Computed values

| crystal | system | method | remark | log10(k/s⁻¹) from the adsorbed state at 300 °C | log10(k/s⁻¹) from the adsorbed state at 400 °C |
|---|---|---|---|---|---|
| Si(100)-(2×1):H (one H per dimer atom) | reaction Si-H* + TaCl5 → Si-TaCl4* + HCl (ligand exchange on a hydrogen-ended surface), simulation cell of area 1.18 nm² | transition-state theory on rev-vdW-DF2//r2SCAN+rVV10 | not checked against measurements | 2.0 | 3.7 |